First-principles data

Q: What does PBE0-D3(BJ)//ωB97X-D3(BJ) give for the gas-phase ion-pair formation e⁻ + Mo(PhEt)(CO) → Mo(PhEt)⁻ + CO⁺ + e⁻ (PhEt: ethylbenzene) (remark: not checked against measurements)?
A: The 0 K thermochemical threshold energy is 15.65 eV.

Q: What does CCSD(T)//ωB97X-D3(BJ) give for the electron-induced dipolar dissociation of gaseous SiHFClBr into F⁻ and SiHClBr⁺ (remark: not checked against measurements)?
A: The 0 K thermochemical threshold energy is 10.97 eV.

Q: What does ωB97M-V//ωB97X-D3(BJ) give for the gas-phase dissociative ionization e⁻ + AlMe2(NMe3) → AlMe2⁺ + NMe3 + 2 e⁻ (remark: not checked against measurements)?
A: The 0 K thermochemical threshold energy is 6.95 eV.

Task: estimate the PBE0-D3(BJ)//ωB97X-D3(BJ) result for the gas-phase dissociative electron attachment e⁻ + SnCl3(NH2) → SnCl3⁻ + NH2 (remark: not checked against measurements).
Answer: 0 K thermochemical threshold energy -1.11 eV

Q: What does ωB97M-V//ωB97X-D3(BJ) give for the gas-phase dissociative ionization e⁻ + SH(NMe2) → SH⁺ + NMe2 + 2 e⁻ (remark: not checked against measurements)?
A: The 0 K thermochemical threshold energy is 12.92 eV.

Task: estimate the ωB97M-V//ωB97X-D3(BJ) result for the gas-phase dissociative ionization e⁻ + Zn(SMe) → Zn⁺ + SMe + 2 e⁻ (remark: not checked against measurements).
Answer: 0 K thermochemical threshold energy 10.34 eV

Task: estimate the PBE0-D3(BJ)//ωB97X-D3(BJ) result for the gas-phase dissociative electron attachment e⁻ + SiMe2(NCO) → SiMe2 + NCO⁻ (remark: not checked against measurements).
Answer: 0 K thermochemical threshold energy 0.84 eV

Q: What does PBE0-D3(BJ)//ωB97X-D3(BJ) give for dissociative ionization of gas-phase ReOF by electron impact to give ReO⁺ + F + 2e⁻ (remark: not checked against measurements; a ground state's spin is unsure)?
A: The 0 K thermochemical threshold energy is 14.19 eV.

Q: What does B2GP-PLYP-D3(BJ)//ωB97X-D3(BJ) give for the gas-phase dissociative ionization e⁻ + TaCl3(OiPr) → TaCl2(OiPr)⁺ + Cl + 2 e⁻ (remark: not checked against measurements)?
A: The 0 K thermochemical threshold energy is 10.94 eV.

Task: estimate the ωB97M-V//ωB97X-D3(BJ) result for the ionizing electron–C2F3Br collision producing CFBr + CF2⁺ + 2e in the gas phase (parent molecule: bromotrifluoroethylene).
Answer: 0 K thermochemical threshold energy 14.90 eV

Q: What does r2SCAN-D4//ωB97X-D3(BJ) give for the gas-phase ion-pair formation e⁻ + SiCl3(Me-amd) → SiCl3⁻ + Me-amd⁺ (rearranged) + e⁻ (Me-amd: N,N'-dimethylacetamidinato) (remark: not checked against measurements)?
A: The 0 K thermochemical threshold energy is 9.55 eV.

Task: estimate the r2SCAN-D4//ωB97X-D3(BJ) result for the gas-phase dissociative ionization e⁻ + Ta(OMe)4 → Ta(OMe)3 + OCH3⁺ (rearranged) + 2 e⁻ (remark: not checked against measurements).
Answer: 0 K thermochemical threshold energy 11.39 eV

Task: estimate the ωB97M-V//ωB97X-D3(BJ) result for the gas-phase dissociative electron attachment e⁻ + IrMeCl → IrMe + Cl⁻ (remark: not checked against measurements; a ground state's spin is unsure).
Answer: 0 K thermochemical threshold energy -0.23 eV

Task: estimate the CCSD(T)//ωB97X-D3(BJ) result for the gas-phase dissociative ionization e⁻ + AsH2Ph → AsH2⁺ + Ph + 2 e⁻ (remark: not checked against measurements).
Answer: 0 K thermochemical threshold energy 12.46 eV

Task: estimate the PBE0-D3(BJ)//ωB97X-D3(BJ) result for the F-loss channel forming GeI3⁻ in DEA to gaseous GeFI3 (remark: not checked against measurements).
Answer: 0 K thermochemical threshold energy 0.92 eV

Task: estimate the ωB97M-V//ωB97X-D3(BJ) result for the gas-phase dissociative electron attachment e⁻ + SiMe2(SH) → SiMe2 + SH⁻ (remark: not checked against measurements).
Answer: 0 K thermochemical threshold energy 0.48 eV

Q: What does B2GP-PLYP-D3(BJ)//ωB97X-D3(BJ) give for the gas-phase dissociative electron attachment e⁻ + SiHBr2 → SiBr2⁻ + H (remark: not checked against measurements)?
A: The 0 K thermochemical threshold energy is 0.58 eV.

Q: What does B2GP-PLYP-D3(BJ)//ωB97X-D3(BJ) give for the gas-phase dissociative electron attachment e⁻ + WOCl → WCl⁻ + O (remark: not checked against measurements)?
A: The 0 K thermochemical threshold energy is 6.23 eV.

Task: estimate the ωB97M-V//ωB97X-D3(BJ) result for the gas-phase ion-pair formation e⁻ + HfF4(PH3) → HfF3(PH3)⁺ + F⁻ + e⁻ (remark: not checked against measurements).
Answer: 0 K thermochemical threshold energy 9.71 eV

Q: What does r2SCAN-D4//ωB97X-D3(BJ) give for the gas-phase dissociative electron attachment e⁻ + InMe(vinyl) → InMe + C2H3⁻ (remark: not checked against measurements)?
A: The 0 K thermochemical threshold energy is 0.94 eV.

Task: estimate the r2SCAN-D4//ωB97X-D3(BJ) result for the gas-phase dissociative ionization e⁻ + SiCl3Br → SiCl3 + Br⁺ + 2 e⁻ (remark: not checked against measurements).
Answer: 0 K thermochemical threshold energy 15.62 eV

Q: What does PBE0-D3(BJ)//ωB97X-D3(BJ) give for the gas-phase ion-pair formation e⁻ + Al(nPr)Cl2 → AlCl2⁻ + nPr⁺ (rearranged) + e⁻ (remark: not checked against measurements)?
A: The 0 K thermochemical threshold energy is 8.19 eV.

Q: What does ωB97M-V//ωB97X-D3(BJ) give for dissociative electron attachment to gas-phase BeBr2 yielding Br⁻ and BeBr (remark: not checked against measurements)?
A: The 0 K thermochemical threshold energy is 1.63 eV.

Q: What does PBE0-D3(BJ)//ωB97X-D3(BJ) give for the gas-phase reaction e + SnH(SiH3) → Sn(SiH3) + H⁺ + 2e (remark: not checked against measurements)?
A: The 0 K thermochemical threshold energy is 16.10 eV.